{"formula": "HfO2(-111) (monoclinic, fluorinated, F coverage 18.3 nm⁻²)", "case": "O atom (bonded to C and Si, and to Hf of the surface) of intact adsorbed SiMe3(OMe), surface coverage 0.76 nm⁻²", "xc": "r²SCAN ΔSCF on r²SCAN+rVV10 geometries", "remark": "its lab check passed, but had no case like this; the surface is metastable, as it has a lower form; a bond of the surface opens", "O 1s binding energy (referenced to the vacuum level of the adsorbate-free surface, calibrated to one measured line) [eV]": 540.15, "O 1s relative binding energy (substrate line set to zero) [eV]": 2.31, "ΔBE_initial(O 1s) vs. substrate peak [eV]": 1.39, "final-state contribution to the O 1s core-level shift relative to the substrate peak [eV]": 0.92}